DFT results

Calculations on the recoil ejection of Mg from the surface of MgO(100) slab, bare before O was replaced by 2 Cl at 5.7 per nm² (outward normal impulse on the magnesium atom, bound to the surface via 6 chlorine neighbors and recessed 1.42 Å from the highest atom, recoil energy 11.52 eV, one trajectory in a 1.41 nm² cell at 0 K) with r2SCAN molecular dynamics yield an E_kin,⊥ of the Mg atom at 5.68 fs of 11.06 eV, an E_kin,⊥ of the Mg atom at 11.53 fs of 10.20 eV, an E_kin,⊥ of the Mg atom at 16.58 fs of 9.53 eV, an E_kin,⊥ of the Mg atom at 22.86 fs of 8.46 eV, an E_kin,⊥ of the Mg atom at 29.65 fs of 6.78 eV and an E_kin,⊥ of the Mg atom at 36.03 fs of 5.31 eV.